Simulation summary

r²SCAN+D4 run on ordered Ga₀.₅In₀.₅As₀.₅Sb₀.₅ (P3m1) finished: atomic volume = 28.4 Å3/atom
WC run on SrZnAgSn₂ (I4̄m2), fixed SrMgAgSn₂ cell finished: density of states within about 0.2 eV of the Fermi energy = 0.223 states/eV per atom